First-principles data

[HSE06] K2As3 in Fmmm: calculated largest spacing between adjacent energy levels near the Fermi level = 0.913 eV, calculated energy gap between occupied and unoccupied states = 0.913 eV
[r2SCAN] HfZr3Bi4 in Pmmn, neutral Hf-on-Zr antisite (next to 6 Bi, 2 Hf and 2 Zr), 32-atom cell: near-Fermi-level density of states (DOS, window half-width ≈ 0.4 eV) = 0.549 states/eV per atom
[HSE06] BaCuAs in I41md, (110) surface, 7.8 Å film: E_vac − E_CBM = 2.67 eV
[HSE06] CoGe2 in I4/mcm, No. 140, (101)-oriented surface, 5.6-Å-thick slab: E_vac − EF = 4.67 eV
[PBEsol+DMFT] Heusler FeCo2Ge, nickel-for-iron substitution, dopant: Ni, 12.5%: long-time d-shell moment in the paramagnet (maximum over sites) = 2.588 μ_B, instantaneous d-shell moment (maximum over sites) = 2.776 μ_B
[PBEsol] Ti4Mn4VFe3Al4 in P-43m (remark: doubtful): total magnetic moment per atom = 0.29 Bohr magnetons per atom
[r2SCAN] SrNi3Ge2 in P63/mmc, (10-10) surface, 3.5 Å film: near-Fermi-level density of states (DOS, window half-width ≈ 0.2 eV) = 0.967 states/eV per atom
[MS1] ordered Nb2In0.5Ga0.5B in P-6m2, No. 187, neutral gallium-on-indium antisite defect, 32-atom supercell, referenced to the pure elements (remark: doubtful: it includes the strain energy of another functional's geometry): defect formation energy = -0.07 eV